{"formula": "CoNiGeSi", "sg": "Pmm2", "case": "under biaxial strain of -1% in the (100) plane", "xc": "rev-vdW-DF2", "remark": "doubtful: it relaxed to a cell whose proportions differ from the given one's by over 8%", "volume [Å3/atom]": 12.3}